* reduced-density amorphous InGaZnO₄ (ρ = 4.75 g cm⁻³), O atom (bonded to 2 In and 1 Zn; 3.04 Å from the defect) at an O vacancy holding two H (charge 0; as two H on metals; the missing O was bonded to 2 In and 1 Ga; nearest metals Ga at 1.9 Å, In at 2.3 Å, In at 2.3 Å, In at 3.5 Å and Zn at 4.0 Å): r²SCAN (remark: such values missed their lab check; a learned potential made the glass) NQCC C_Q for ¹⁷O 4.89 MHz, EFG asymmetry parameter η 0.27